HSE06 gives the Sr2OPo(001) surface in P4/nmm (d_slab = 9.5 Å) a mean NN distance of 2.640 Å, a slab thickness between the outermost nuclei of 6.155 Å and a minimum atomic pair distance r_min of 2.304 Å.

MS0 predicts that the (110) surface of MgTl2Cl4 in C2/m (10.8 Å film) has an ionization potential (IP) of 6.4 eV.

HSE06 gives the Ni_Al^{0} defect in LaNi2Al3 in P6/mmm (36 atoms/cell) a density of states N(E) averaged over approximately EF ± 0.4 eV of 0.509 states/eV per atom.

LDA gives the Ag_Ni defect (next to 9 Ni and 3 Si) in Ni5Si in P-62m (sublattice concentration 1/30) a density of states N(E) averaged over approximately EF ± 0.4 eV of 1.265 states/eV per atom.

MACE-MPA-0 (machine-learned potential) gives ScAg2InO4 in P-3m1 a K0 of 107 GPa.

PBEsol gives the Rb_Ba defect in Ba2BiTaO6 in R-3 (sublattice concentration 1/6) a substitution energy E_sub of 3.4 eV.

r2SCAN predicts that In2GaN3 in Cc has an a of 10.28 Å, a length of lattice vector b of 5.941 Å and a cell length c of 6.468 Å.

HISS predicts that Zr2N2O in I4/mmm (remark: doubtful) has a me* of 0.37 m_e.

HSE06 predicts that a neutral Ne interstitial in K2HSBr in P21/m (40-atom cell) has a theoretical widest gap in the density of states around EF of 4.588 eV and a theoretical gap between the highest occupied and lowest unoccupied levels of 4.588 eV.

r2SCAN gives the Ca_Sc defect (site 1 of 2) in Sc2GaAl3N6 in P4mm (sublattice concentration 1/8) a substitution energy E_sub of 4.5 eV.

PBEsol+DMFT gives the V_Pd^{0} defect (site 1 of 4) in Fe2RhPd9 in P4/mmm (48 atoms/cell) a largest local d moment surviving at long times in the paramagnet of 3.033 μB and a largest instantaneous d-shell magnetic moment of 3.135 μB.

r2SCAN+rVV10 gives the Co_Zr^{0} defect in Hf2Zr2Co2In5 in P2/m (33-atom supercell, elemental reference states) (remark: doubtful: it includes the strain energy of another functional's geometry) a defect formation enthalpy ΔHf of 2.4 eV.

PBEsol predicts that the Ni_Sn defect in kesterite Cu2ZnSnSe4 (sublattice concentration 1/5) (remark: doubtful: the moment doesn't fit the electron count, so bands are partly filled on this k-mesh) has a theoretical gap between the highest occupied and lowest unoccupied levels of 0.000 eV.

LDA gives the VMn2Zn(110) surface in P4/mmm (d_slab = 6.2 Å) (remark: doubtful) a vacuum work function of 4.8 eV.

r2SCAN gives the V_La^{0} defect (next to 16 Al) in La2AgAl7 in P4mm (40 atoms/cell) a density of states N(E) averaged over approximately EF ± 0.4 eV of 0.306 states/eV per atom.

MGGAC predicts that the Ra2AuO3(001) surface in Immm (d_slab = 20.1 Å) has a vacuum work function of 1.3 eV.

SOGGA gives Nb3MoCo8 in Cm a density of states N(E) averaged over approximately EF ± 0.4 eV of 1.514 states/eV per atom.

MS-B86bl gives the V_N^{0} defect (next to 1 Mo and 5 W) in W3MoN4 in Pmn2_1 (32-atom supercell, elemental reference states) (remark: doubtful: it includes the strain energy of another functional's geometry) a defect formation enthalpy ΔHf of -0.7 eV.

HSE06 predicts that the B_i^{0} defect in ScHf6N8 in Fm-3m (60 atoms/cell) (remark: doubtful) has a density of states N(E) averaged over approximately EF ± 0.4 eV of 0.145 states/eV per atom.

optB88-vdW predicts that the Pb_Al defect (site 1 of 4) in Sr3CaAl8 in P3m1 (sublattice concentration 1/24) has a density of states N(E) averaged over approximately EF ± 0.4 eV of 0.488 states/eV per atom.

PBEsol gives the N_i^{0} defect in Y8GeAs3Te3 in R-3m (30-atom supercell, elemental reference states) a defect formation enthalpy ΔHf of -2.0 eV.

PBEsol predicts that a neutral Hf-on-Mg antisite (site 1 of 3) in Mg5HfAu6 in P-1 (24-atom cell, from the pure elements) has a defect formation enthalpy ΔHf of 0.5 eV.

r2SCAN gives Mg2CdHgZn4Te8 in Amm2 a me* of 0.13 m_e.

HISS+SOC predicts that Zr4NiCu in P4/mcc has a theoretical Eg of 0.0 eV.